According to BLYP, an Al-on-Mn substitution (Al_Mn) in Fe2Mn in P-3m1 (11.1% Al doping) (remark: not the ground state) has a density of states within about 0.4 eV of the Fermi energy of 1.355 states/eV per atom, a degree of spin polarisation around EF of -1.39 %, a total magnetic moment per cell of 11.88 μ_B and a highest spin moment of any atom of 1.332 μ_B.

According to PBEsol, ε-Cu3Sn in Pmmn has a density of states within about 0.4 eV of the Fermi energy of 0.264 states/eV per atom.

At the PBEsol level, an Au-on-Ni substitution (Au_Ni) in fluorite-type NiSi2 (sublattice concentration 1/8) shows a density of states within about 0.4 eV of the Fermi energy of 0.320 states/eV per atom.

At the PBE level, TaSiC2 in P3m1 (remark: doubtful: the average over energy may be far from the value at the Fermi level itself, and can even change the other way) shows a density of states within about 0.4 eV of the Fermi energy of 0.240 states/eV per atom.

According to r2SCAN, Ta substituting for Hf (next to 2 C and 4 N) in Hf2CN in P-1 (1 in 16) has a density of states within about 0.4 eV of the Fermi energy of 0.222 states/eV per atom.

At the PBE level, a neutral Sb vacancy (V_Sb) in PdPtSbBi in P3m1 (36 atoms/cell) shows a density of states within about 0.4 eV of the Fermi energy of 0.515 states/eV per atom.

According to PBEsol, a Sb-on-Si substitution (Sb_Si) (12-fold site) in C49 TiSi2 (25% Sb doping) has a density of states within about 0.4 eV of the Fermi energy of 0.544 states/eV per atom.

At the PBEsol level, a neutral Ta-on-Nb antisite in TaNbC2 in P3m1 (36-atom cell) shows a density of states within about 0.4 eV of the Fermi energy of 0.744 states/eV per atom.